{"formula": "the reaction Mo(CO)2* → Mo(CO)* + CO* on Mo/Si-terminated tetragonal MoSi2(110)", "xc": "RPBE//rev-vdW-DF2", "remark": "this method puts whole depositions too far uphill", "ΔrE for separately adsorbed species [eV]": 0.43}
{"formula": "gaseous MnOCl", "case": "name: chlorooxomanganese", "xc": "binary-encounter-Bethe (BEB) theory on G0W0 levels//ωB97X-D3(BJ)", "remark": "not checked against measurements; spin-contaminated", "rate coefficient for ionization by electron impact (Maxwell–Boltzmann distribution, k_BT_e = 2 eV) [m³/s]": 1.5e-16, "rate coefficient for ionization by electron impact (Maxwell–Boltzmann distribution, k_BT_e = 3 eV) [m³/s]": 1.5e-15, "rate coefficient for ionization by electron impact (Maxwell–Boltzmann distribution, k_BT_e = 5 eV) [m³/s]": 1e-14, "rate coefficient for ionization by electron impact (Maxwell–Boltzmann distribution, k_BT_e = 10 eV) [m³/s]": 5.6e-14}
{"formula": "cubic Al8SbAs7", "sg": "F-43m", "case": "La_Al center, an ordered alloy, on the 16e site with 4 As neighbours at a mean 2.48 Å", "xc": "HSE", "nearest-neighbor La-As distance (charge state 0) [Å]": 2.82, "off-center displacement of La (charge state 0) [Å]": 0.78}
{"formula": "bare Ge(100) slab with p(2×2) dimer buckling", "case": "surface Ge atom (bonded to 3 Ge, and to Zn of the adsorbate; 0.4 Å below the adsorbate-free surface's top heavy atom; one of 2 alike) beside the adsorbed product of the step ZnEt* → Zn* + Et* (earlier: ZnEt2 dissociates at its bond to Et), coverage 0.78 per nm²", "xc": "PBEsol ΔSCF on r2SCAN+rVV10 geometries", "remark": "its lab check passed, but had no case like this; a 3p hole stands in for the 3d one; the product may have lower forms", "Ge 3d5/2 BE (vs. E_vac of the adsorbate-free surface, one-point calibration to experiment) [eV]": 33.64, "Ge 3d5/2 binding energy shift relative to the substrate peak [eV]": -0.19}
{"formula": "gaseous Ge(hmds)(OH)⁺", "case": "doublet, cation of: (bis(trimethylsilyl)amido)(hydroxo)germanium", "xc": "ωB97X-D3(BJ)", "Hirshfeld charge on Ge [e]": 0.50, "summed Hirshfeld atomic charges of the bis(trimethylsilyl)amido ligand [e]": 0.60, "OH group charge (Hirshfeld) [e]": -0.10, "net Hirshfeld spin population at the Ge site": 0.07, "Hirshfeld spin population on the bis(trimethylsilyl)amido ligand": 0.90, "OH ligand Hirshfeld spin population": 0.04}
{"formula": "the reaction SiH2I2* → SiHI2* + H* on Si-terminated C54-TiSi2(111) precovered with 10.3 CH3 per nm²", "case": "1.36 nm² cell", "xc": "RPBE//rev-vdW-DF2", "remark": "the surface itself rearranges; the layer rearranges into a lower form than its reference; the layer has a lower arrangement that the search missed; counts from the reactant's rearranged layer; may include a further rebuilding of the surface; the barrier may be too low, as DFT didn't follow the whole path; the reactant is unbound in this method, so this means little", "intrinsic activation energy of the surface step, from the adsorbed reactant [eV]": 1.90}
{"formula": "reaction TaHCp2* → TaH(Cp)* + (Cp)* on N-terminated ε-TaN(10-11)", "xc": "RPBE//rev-vdW-DF2", "remark": "an adsorbate's ring lies on the surface, and has nearly left its metal", "intrinsic activation energy of the surface step, from the adsorbed reactant [eV]": 0.41}
{"formula": "surface reaction CH3CH2CH2_ads → CH3CH2CH_ads + H_ads on Ti5Si3(0001), Si/Ti termination", "xc": "harmonic transition-state theory on optB88-vdW//rev-vdW-DF2", "remark": "the same calculation in rev-vdW-DF2 missed its lab check on barriers; the program warned about an electronic state; the barrier may be too low, as DFT didn't follow the whole path", "200 °C forward rate constant, log10(k/s⁻¹)": 4.3, "300 °C forward rate constant, log10(k/s⁻¹)": 5.9, "400 °C forward rate constant, log10(k/s⁻¹)": 7.1, "log10 of the reverse rate constant in s⁻¹ at 300 °C, per site at unit coverages": -1.6}
{"formula": "a-Ga-Zn-O (cation ratio Ga:Zn = 1:5)", "case": "metal atom (of those within 4 Å) whose 1s level changes most at interstitial H (charge +1)", "xc": "HSE06 on r2SCAN geometries", "remark": "such values missed their lab check; a learned potential made the glass; some sites include a lasting rearrangement of the glass", "absolute ⁶⁷Zn C_Q (mean of 22 sites where that metal is Zn) [MHz]": 25.6, "smallest absolute ⁶⁷Zn NQCC (C_Q) of 22 sites with Zn in that position [MHz]": 13.0, "⁶⁷Zn NMR quadrupolar coupling magnitude abs(C_Q), highest of 22 Zn sites [MHz]": 50.4, "standard deviation (1σ) of the magnitude of the ⁶⁷Zn quadrupolar coupling constant C_Q over 22 Zn sites [MHz]": 9.1, "⁷¹Ga nuclear quadrupole coupling constant C_Q (mean absolute value, 6 sites with Ga in that position) [MHz]": 18.6, "smallest magnitude of the ⁷¹Ga quadrupole coupling constant C_Q over 6 sites where the metal is Ga [MHz]": 14.7}
{"formula": "orthorhombic silicon carbodiimide nitride", "sg": "Aea2", "case": "B_i center", "xc": "r²SCAN", "remark": "this charge state isn't settled", "nearest-neighbor B-N distance (charge state +3) [Å]": 1.45}
{"formula": "GeO2 layer on the (001) surface of germanium", "case": "model's 3 Ge atoms bonded to three Ge and one H in the Ge in a stack", "xc": "PBEsol on HSE06 geometries", "remark": "atoms' shifts narrowly missed their lab check; one small model of the interface", "⟨ΔEB⟩ of Ge 2p (initial state, zero at the mean line inside the Ge) [eV]": -0.19, "minimum Ge 2p binding-energy shift in the initial-state approximation, referenced to the mean line inside the germanium [eV]": -0.28, "max initial-state ΔEB(Ge 2p) relative to the mean EB inside the Ge [eV]": -0.14}
{"formula": "trigonal intermetallic Pd2Al3", "sg": "P-3m1", "case": "freestanding NW (wire axis ∥ [10-10], D = 0.64 nm), 15 atoms per repeat, as Al9Pd6", "xc": "r²SCAN", "remark": "not checked against measurements; partly reconstructed from the ideal cut", "energy per atom relative to the bulk crystal at 0 K [eV atom⁻¹]": 1.019, "(E − E_bulk)/A at 0 K (A the nominal surface area) [J/m^2]": 1.66}
{"formula": "adsorbed MoCl5 on β-Ga2O3(010) after fluorination to 2.9 terminal plus 8.7 bridging F per nm²", "case": "coverage 0.73 per nm², reacted: split into MoFCl4 (with F from the surface, on F and Ga) and Cl (on Ga), 1 Mo-Cl bond opened", "xc": "HSE06-D3//r2SCAN+rVV10", "remark": "not checked against measurements; the surface is metastable, as it has a lower form; other products may be lower", "reactive adsorption energy from the gas (negative if exothermic) [eV]": -2.07}
{"formula": "HZO", "sg": "Pc", "case": "N_O center, on the O site with 2 Hf + 1 Zr neighbours at a mean 2.11 Å, net spin 1 μB at charge +2 and 0 μB at charge +1, in a metastable form at charge +1", "xc": "HISS", "remark": "such values missed their lab check", "vertical photoluminescence energy for electron capture at charge +2 [eV]": 2.40, "E_abs for electron photoemission to the conduction band from q = +1 (vertical) [eV]": 5.05}
{"formula": "quartz-type germanium dioxide", "case": "V_Ge center, net spin 1 μB at charge -1 and 0 μB at charge -2, in a metastable form at charge -1", "xc": "r²SCAN", "remark": "one charge is never the lowest (negative U)", "generalized coordinate change ΔQ, charge states -1/-2 [amu^½ Å]": 7.41, "largest shift in atomic position between the relaxed -1 and -2 charge states [Å]": 1.01}
{"formula": "the aqueous equilibrium [Sb(OH)6]⁻ + H4SiO4 ⇌ [Sb(H3SiO4)(OH)5]⁻ + H2O", "case": "ligand, in any protonation state: silicate", "xc": "DLPNO-CCSD(T)/CBS//B3LYP-D4 plus ωB97M-V/SMD solvation with no outer waters", "remark": "not checked against measurements, and ωB97M-V/SMD's mean absolute error on binding constants is 9.3 log units", "base-10 logarithm of the equilibrium constant at 25 °C": 2.6}
{"formula": "gaseous Co(CO)2(NO)(SMe2)", "case": "name: dicarbonyl(dimethyl sulfide)(nitrosyl)cobalt", "xc": "binary-encounter-Bethe (BEB) theory on Hartree-Fock orbitals with an ωB97M-V threshold", "remark": "not checked against measurements; its ionization threshold is unsure; Hartree-Fock's electronic state differs from DFT's, so it's rougher; spin-contaminated", "maximum of the total ionization cross section σ_ion(E) for electron collisions [Å²]": 18.9, "electron impact energy at maximum σ_ion [eV]": 94}
{"formula": "β-Si3N4(10-10) with 4.5 NH2 and 4.5 NH per nm²", "case": "band of the rock of CH3 bonded to N (the 2nd highest in wavenumber of 3 such; 3 modes per cell) at the reacting site after the step N-H* + Hf(NMe2)4 → N-Hf(NMe2)3* + HNMe2, 1.3 nm² cell", "xc": "GGA-PBEsol", "remark": "such values missed their lab check in r2SCAN+rVV10; the product may have lower forms", "intensity-weighted band centre (harmonic) [cm-1]": 1100}
{"formula": "reaction Sc(Me-amd)Cp2* + H* → ScCp2* + HMe-amd* on Sc/Si-terminated ScSi(010) (axes c < a < b)", "case": "HMe-amd: N,N'-dimethylacetamidine, Me-amd: N,N'-dimethylacetamidinate", "xc": "r2SCAN+rVV10//rev-vdW-DF2", "remark": "this method puts whole depositions too far uphill; an adsorbate's ring lies on the surface, and has nearly left its metal", "ΔrE for separately adsorbed species [eV]": 1.14}
{"formula": "monoclinic ZrO2", "sg": "P21/c", "case": "La on Zr's site next to N on O's site, charge +3, spin 1/2, on the O site with 3 Zr at a mean 2.09 Å, about C1 symmetry, nucleus: O with 4 Zr at 2.11 to 2.29 Å, 2.56 Å from the atom with the most spin", "xc": "HSE", "isotropic hyperfine parameter a for ¹⁷O [MHz]": -9.28, "uniaxial hyperfine constant b of the oxygen-17 nucleus (A∥ = a + 2b) [MHz]": -2.95, "e²qQ/h for ¹⁷O [MHz]": -0.90, "nuclear quadrupole coupling asymmetry η": 0.51, "Voronoi atomic spin population ρ [electrons]": 0.017, "s-orbital spin population in the atom's PAW sphere [electrons]": 0.001}
{"formula": "monoclinic hafnium oxide", "case": "Ba_Hf-Ti_Hf complex, charge -1, spin 1/2, about C1 symmetry, nucleus: O with 1 Ti at 1.85 Å, 1 O at 2.04 Å, 1 Hf at 2.12 Å and 1 Ba at 2.51 Å, 2.04 Å from the atom with the most spin", "xc": "DD-PBE0 on HSE06 geometries", "remark": "this charge is never the stable one", "isotropic hyperfine parameter a for ¹⁷O [MHz]": -72.0, "uniaxial hyperfine constant b of the oxygen-17 nucleus (A∥ = a + 2b) [MHz]": -59.2, "e²qQ/h for ¹⁷O [MHz]": -4.83, "Voronoi atomic spin population ρ [electrons]": 0.359}
{"formula": "amorphous Al2O3 with 7.2 OH per nm²", "case": "Cl atom (bonded to Mo) of intact adsorbed MoCl5, coverage 0.90 per nm²", "xc": "r2SCAN on r2SCAN+rVV10 geometries", "remark": "one small patch, and a learned potential made the glass; the surface is metastable, as it has a lower form; less sure, as electrons probably drifted into a level that the hole pulls down", "final-state partial charge on Cl from Bader analysis, including the charge of the core hole [e]": 0.13, "number of electrons gained by the adsorbate on core-hole formation from Bader analysis, which overestimates the charge transfer": 0.28}
{"formula": "layer of (100)-oriented o-Hf0.5Zr0.5O2 with an amorphous SiO2 underlayer", "case": "O vacancy with added Cl (charge +1; 0.6 Å into the orthorhombic Hf0.5Zr0.5O2 from the interface; nearest its centre are Cl at 0.0 Å, Zr at 2.4 Å and Hf at 2.5 Å) in a stack", "xc": "PBEsol on HSE06 geometries", "remark": "atoms' shifts narrowly missed their lab check; one small model of the interface; the alloy is an ordered stand-in", "initial-state Hf 4f binding energy shift due to the defect, for a single atom 2.8 Å from the defect centre [eV]": 0.35, "defect-induced O 1s core-level binding energy shift (initial-state approximation, single atom at 2.9 Å from the defect centre, 3rd highest in value of 3 groups there) [eV]": 0.13, "defect-induced initial-state O 1s binding-energy shift for one atom 2.9 Å from the defect center (2nd highest value among 3 site types at that distance) [eV]": 0.28, "initial-state O 1s binding-energy shift caused by the defect (mean over 3 atoms 2.9 Å from the defect's centre, the highest in value of 3 sorts there) [eV]": 0.35, "initial-state Si 2p binding energy shift due to the defect, for a single atom 2.9 Å from the defect centre [eV]": 0.41, "initial-state O 1s binding energy shift due to the defect, for a single atom 3.1 Å from the defect centre [eV]": 0.22}
{"formula": "H/Si(100)-(2×1) (two H per dimer, one on each atom)", "case": "one impact of a neutral 50 eV Ar atom, incident at 55° from the normal, on a line that passes 1.74 Å from H 1.4 Å above the top and 0.54 Å from H 1.4 Å above the top, slab at 0 K, at the moment of the greatest force on the projectile", "xc": "r²SCAN", "remark": "not checked against measurements; one trajectory, not a mean", "potential energy referenced to the undisturbed surface and a distant projectile [eV]": 11.35}
{"formula": "shorted MIM capacitor with a wurtzite AlN(0001) dielectric and Pt(111) electrodes", "case": "8 cation planes thick, fcc Pt strained to fit the film, abrupt single-domain model, with 1/3 N removed and 1/3 O added for each outermost cation at its top interface, polarized toward the top interface", "xc": "TASK on r2SCAN+rVV10 geometries", "remark": "the same calculation in HSE06 missed its lab check; an electrode reconstructed", "φBn at the interface where P points from the electrode into the film [eV]": 4.38, "electron injection barrier at the electrode to which the polarization points [eV]": 3.50, "Schottky barrier for holes ΦBp (P away from the contact) [eV]": 1.60, "Schottky barrier for holes ΦBp (P toward the contact) [eV]": 2.49}
{"formula": "tungstenite (tungsten disulfide)", "sg": "P63/mmc", "case": "N_S-H_i complex, 2H polytype, at the measured lattice, charge 0, C3v symmetry, local vibrational mode: the 2nd highest of 4, a bend or wag of H across its bond to N, 2-fold degenerate", "xc": "r²SCAN", "harmonic vibrational frequency [cm-1]": 908, "harmonic mode frequency computed with fewer finite displacements for comparison across exchange-correlation functionals [cm-1]": 911, "ω_harm (defect H → D) [cm-1]": 699, "harmonic frequency ω with nitrogen-15 substituted for the defect's nitrogen-14 atom [cm-1]": 905}
{"formula": "zinc-blende gallium arsenide", "case": "Ga_As-N_As complex, charge +1, spin 1/2, about C1 symmetry, nucleus: Ga with 3 As at 2.43 to 2.45 Å and 1 Ga at 2.56 Å, 2.56 Å from the atom with the most spin", "xc": "HSE", "remark": "the isotropic part lacks core polarization", "gallium-69 contact hyperfine constant [MHz]": 218, "b(⁶⁹Ga) (axial hf term, A∥ = a + 2b) [MHz]": 65.0}
{"formula": "O vacancy near the SiO2/strained-Si0.75Ge0.25(110) interface, strain set by Si", "case": "0.3 Å into the amorphous SiO2 from interface 1, at a site bonded to 2 Si, Fermi level at the VBM of Si0.75Ge0.25, against O2 molecules", "xc": "HSE", "remark": "one site in one model; not checked against measurements", "E_form(q = 0) [eV]": 4.42}
{"formula": "C_Si near the 4H-SiC(1-100)/SiO2 interface", "case": "5.8 Å into the amorphous SiO2 from interface 1, at a site bonded to 4 O", "xc": "HSE", "remark": "one site in one model; its depth differs with its charge; this method missed its lab check", "17O isotropic hyperfine interaction at the main spin-bearing atom, charge state +1 [MHz]": -37.2}
{"formula": "N adatoms on Al/Cu-terminated η2-CuAl(001), axes b < c < a", "case": "1.23 nm² cell", "xc": "RPBE//rev-vdW-DF2", "remark": "not checked against measurements; the surface itself rearranges; at best metastable in rev-vdW-DF2; may be far too high, as forms that rebuild the surface were set aside", "average formation energy per adsorbate with respect to N2 gas, 10.6 adsorbates/nm² [eV]": -0.28}
{"formula": "a-Ga-Zn-O (cation ratio Ga:Zn = 5:1)", "case": "Ga atom (bonded to 5 O; to 6 O without the defect; 2.39 Å from the defect) at interstitial H (charge -1; as a hydroxyl; nearest metals Zn at 2.3 Å, Ga at 2.3 Å, Ga at 2.4 Å, Ga at 2.7 Å and Ga at 3.0 Å)", "xc": "HSE06 on r2SCAN geometries", "remark": "such values missed their lab check; a learned potential made the glass; metals trap two of the electrons; includes a lasting rearrangement of the glass", "gallium-71 quadrupolar coupling C_Q [MHz]": -17.5}
{"formula": "Rh(EtCp)(CO)2 adsorbed on Rh(111) precovered with 7.6 CO per nm²", "case": "1.57 nm² cell", "xc": "optB88-vdW//rev-vdW-DF2", "remark": "the same calculation in rev-vdW-DF2 missed its lab check on clean surfaces", "adsorption energy ΔE_ads (exothermic negative) [eV]": -3.06}